Computed values

With r2SCAN, we obtain for triclinic Cs3 H4 K1 S2 Se2 in P1, no. 1 an avg. distance from K to its 10 NNs of 3.492 Å.
With PBEsol, we obtain for monoclinic H5 K2 N1 in Cm, no. 8 an avg. distance from K to its 10 NNs of 2.849 Å.